Computed values

ZrMnCoGe in F-43m, +3% biaxial strain in the (001) plane, other dimensions held by r2SCAN -> calculated band gap 0.2 eV